Simulation summary

Q: What does ωB97M-V/SMD//B3LYP-D4 with no outer waters give for the aqueous conversion of [Co(C4H3O6)(H2O)3]⁻ (octahedral, quartet, ligand bound by 1 alcohol O, 1 alcohol OH and 1 carboxyl O, protonated at coordinated alcohol O) to [Co(C4H4O6)(OH)(H2O)4]⁻ (octahedral, quartet, ligand bound by 1 carboxyl O, protonated at alcohol O ×2) (balanced by liquid water; ligand, in any protonation state: L-tartrate) (remark: not checked against measurements)?
A: The standard Gibbs energy change at 25 °C is 22.1 kJ/mol.

Task: estimate the r2SCAN-D4/SMD//B3LYP-D4 with no outer waters result for the aqueous conversion of [Mg(NO3)(H2O)5]⁺ (octahedral, singlet, ligand bound by 1 O) to [Mg(NO3)(H2O)4]⁺ (octahedral, singlet, ligand bound by 2 O) (balanced by liquid water; ligand, in any protonation state: nitrate) (remark: not checked against measurements).
Answer: standard Gibbs energy change at 25 °C 5.3 kJ/mol

Q: What does LC-ωPBE-D3(BJ)/SMD//B3LYP-D4 with no outer waters give for the aqueous conversion of [Y(OH)4(H2O)2]⁻ (distorted octahedral, singlet) to [Y(OH)4(H2O)]⁻ (trigonal bipyramidal, singlet) (balancing H2O in the liquid state) (remark: not checked against measurements)?
A: The standard Gibbs energy change at 25 °C is -14.5 kJ/mol.

Q: What does LC-ωPBE-D3(BJ)/SMD//B3LYP-D4 with no outer waters give for the aqueous conversion of [Y(HO2)2(OH)(H2O)3] (distorted dodecahedral, singlet, ligand bound by 2 O and 2 OH, protonated at coordinated O ×2) to [Y(HO2)2(OH)(H2O)4] (dodecahedral, singlet, ligand bound by 2 O and 1 OH, protonated at O and coordinated O) (balanced by liquid water; ligand, in any protonation state: peroxide) (remark: not checked against measurements)?
A: The standard Gibbs energy change at 25 °C is 19.4 kJ/mol.

Q: What does r2SCAN-D4/SMD//B3LYP-D4 with no outer waters give for the aqueous conversion of [Cu(C4H4O6)(H2O)2]⁻ (roughly seesaw, singlet, ligand bound by 2 alcohol OH, protonated at coordinated alcohol O ×2) to [Cu(C4H4O6)(H2O)]⁻ (T-shaped, singlet, ligand bound by 1 alcohol OH and 1 carboxyl O, protonated at alcohol O and coordinated alcohol O) (balanced by liquid water; ligand, in any protonation state: L-tartrate) (remark: not checked against measurements)?
A: The standard Gibbs energy change at 25 °C is -2.3 kJ/mol.

Q: What does LC-ωPBE-D3(BJ)/SMD//B3LYP-D4 with no outer waters give for the aqueous conversion of [TiO(NO3)(OH)(H2O)3] (distorted octahedral, singlet, ligand bound by 1 O) to [Ti(NO3)(OH)3(H2O)2] (octahedral, singlet, ligand bound by 1 O) (balanced by liquid water; ligand, in any protonation state: nitrate) (remark: not checked against measurements)?
A: The standard Gibbs energy change at 25 °C is -3.9 kJ/mol.

Task: estimate the r2SCAN-D4/SMD//B3LYP-D4 with no outer waters result for the aqueous conversion of [Cu(S2O3)(H2O)3]⁻ (roughly seesaw, singlet, ligand bound by 1 S) to [Cu(S2O3)(H2O)2]⁻ (T-shaped, singlet, ligand bound by 1 S) (balanced by liquid water; ligand, in any protonation state: thiosulfate) (remark: not checked against measurements).
Answer: standard Gibbs energy change at 25 °C -1.8 kJ/mol

Task: estimate the r2SCAN-D4/SMD//B3LYP-D4 with no outer waters result for the aqueous conversion of [Ca(NO3)(H2O)6]⁺ (distorted dodecahedral, singlet, ligand bound by 2 O) to [Ca(NO3)(H2O)7]⁺ (dodecahedral, singlet, ligand bound by 1 O) (balanced by liquid water; ligand, in any protonation state: nitrate) (remark: not checked against measurements).
Answer: standard Gibbs energy change at 25 °C 7.3 kJ/mol

Q: What does ωB97M-V/SMD//B3LYP-D4 with no outer waters give for the aqueous conversion of [Cu(C7H3NO4)(H2O)2] (square pyramidal, doublet, ligand bound by 2 carboxyl O and 1 ring N) to [Cu(C7H3NO4)(H2O)] (square planar, doublet, ligand bound by 2 carboxyl O and 1 ring N) (balanced by liquid water; ligand, in any protonation state: dipicolinate) (remark: not checked against measurements)?
A: The standard Gibbs energy change at 25 °C is 7.4 kJ/mol.

Q: What does LC-ωPBE-D3(BJ)/SMD//B3LYP-D4 with no outer waters give for the aqueous conversion of [Cu(C4H4O5)(H2O)5] (octahedral, doublet, ligand bound by 1 carboxyl O, protonated at alcohol O) to [Cu(C4H4O5)(H2O)3] (octahedral, doublet, ligand bound by 1 alcohol OH and 2 carboxyl O, protonated at coordinated alcohol O) (balanced by liquid water; ligand, in any protonation state: L-malate) (remark: not checked against measurements)?
A: The standard Gibbs energy change at 25 °C is -27.0 kJ/mol.

Q: What does ωB97M-V/SMD//B3LYP-D4 with no outer waters give for the aqueous conversion of [Ni(C5H10NO2S)(H2O)3]⁺ (octahedral, triplet, ligand bound by 1 amine N, 1 carboxyl O and 1 thioether S) to [Ni(C5H10NO2S)(H2O)2]⁺ (square pyramidal, triplet, ligand bound by 1 amine N, 1 carboxyl O and 1 thioether S) (balanced by liquid water; ligand, in any protonation state: L-methioninate) (remark: not checked against measurements)?
A: The standard Gibbs energy change at 25 °C is 24.9 kJ/mol.

Task: estimate the LC-ωPBE-D3(BJ)/SMD//B3LYP-D4 with no outer waters result for the aqueous conversion of [Co(C3H4N2)(OH)(H2O)4]⁺ (octahedral, quartet, ligand bound by 1 ring N, protonated at ring N) to [Co(C3H4N2)(OH)(H2O)3]⁺ (trigonal bipyramidal, quartet, ligand bound by 1 ring N, protonated at ring N) (balanced by liquid water; ligand, in any protonation state: pyrazole) (remark: not checked against measurements).
Answer: standard Gibbs energy change at 25 °C -2.4 kJ/mol

Task: estimate the ωB97M-V/SMD//B3LYP-D4 with no outer waters result for the aqueous conversion of [Fe(C2H3O2)(H2O)5]⁺ (octahedral, quintet, ligand bound by 1 carboxyl O) to [Fe(C2H3O2)(H2O)4]⁺ (octahedral, quintet, ligand bound by 2 carboxyl O) (balanced by liquid water; ligand, in any protonation state: acetate) (remark: not checked against measurements).
Answer: standard Gibbs energy change at 25 °C -1.4 kJ/mol

Task: estimate the r2SCAN-D4/SMD//B3LYP-D4 with no outer waters result for the aqueous conversion of [Fe(C6H5O7)(H2O)3]⁻ (octahedral, quintet, ligand bound by 1 alcohol OH and 2 carboxyl O, protonated at coordinated alcohol O) to [Fe(C6H5O7)(H2O)2]⁻ (trigonal bipyramidal, quintet, ligand bound by 1 alcohol OH and 2 carboxyl O, protonated at coordinated alcohol O) (balanced by liquid water; ligand, in any protonation state: citrate) (remark: not checked against measurements).
Answer: standard Gibbs energy change at 25 °C 14.8 kJ/mol

Q: What does LC-ωPBE-D3(BJ)/SMD//B3LYP-D4 with no outer waters give for the aqueous conversion of [BF2(OH)(H2O)] (tetrahedral, singlet) to [BF2(OH)] (trigonal planar, singlet) (balanced by liquid water) (remark: not checked against measurements)?
A: The standard Gibbs energy change at 25 °C is 7.8 kJ/mol.

Task: estimate the ωB97M-V/SMD//B3LYP-D4 with no outer waters result for the aqueous conversion of [Fe(C2H2N3)(H2O)5]⁺ (octahedral, quintet, ligand bound by 1 ring N) to [Fe(C2H3N3)(OH)(H2O)3]⁺ (trigonal bipyramidal, quintet, ligand bound by 1 ring N, protonated at ring N) (balanced by liquid water; ligand, in any protonation state: 1,2,4-triazole) (remark: not checked against measurements).
Answer: standard Gibbs energy change at 25 °C 14.7 kJ/mol